Simulation summary

Calculations on CuAu-ordered InGaSb2 (space group P-4m2) (-1% biaxial strain in the (001) plane) with DFT-PBE yield a mean atomic volume of 33.3 Å³/atom. With EAM (force field), we obtain for rhombohedral CoAg (space group No. 166) (under 9 GPa pressure) a mean atomic volume of 13.6 Å³/atom.